Simulation summary

[r²SCAN+rVV10] CuSrSbSeS2 (space group Pmn21): density = 4.84 g/cm³, energy above competing phases = 7 meV/atom, cohesive energy = 3.98 eV/atom
[r2SCAN] (10-13) W2BiS4Cl3 surface (space group P312) (remark: may be polar): surface energy = 0.45 J/m²
[r2SCAN] (001) AlInTi4N2 surface (space group Pmmn): surface energy = 1.64 J/m²
[r2SCAN] Hg2Ti2O (space group P-3m1): net magnetic moment = 0.00 μB per atom